Calculated properties

* HgCdSeTe (Pm): DFT (r2SCAN) density 6.681 g/cm³, mean distance to the nearest neighbour 2.722 Å